DFT results

Crystal  Space group  Theory  Result
Y₆Ge₃SeS₂  No. 12  HISS  volume per atom 24.1 Å³ per atom
MoNb₂S₆  No. 148  optB88-vdW  N(E) within ~0.2 eV of EF 0.577 states/eV per atom